First-principles data

Formula	Space group	Theory	Difference between the direct and fundamental band gaps (HSE06+SOC) [eV]	SOC-induced band gap narrowing (HSE06) [eV]
orthorhombic GeS	Cmcm	HSE06 with spin-orbit coupling	0.00	0.01
trigonal ordered Cd0.5Zn0.5MoN2	P-3m1	HSE06 with spin-orbit coupling	1.40	0.00
Tl6Ge2O7	P-3	HSE06 with spin-orbit coupling	0.05	0.10
cubic PtSnSe	P2_13	HSE06 with spin-orbit coupling	0.34	0.00
Pb4TeF6	R-3m	HSE06 with spin-orbit coupling	0.55	0.73
trigonal LuBiAlTe3	P-3m1	HSE06 with spin-orbit coupling	0.09	0.37
rhombohedral GaSiTe	R-3m	HSE06 with spin-orbit coupling	0.33	0.09
hexagonal ordered Sn0.5Si0.5	P6_3mc	HSE06 with spin-orbit coupling	0.00	0.10
hexagonal GeTe	P6_3mc	HSE06 with spin-orbit coupling	0.62	0.18
Li3Ti4NiPt3In3Sn	Cm	HSE06 with spin-orbit coupling	0.09	0.00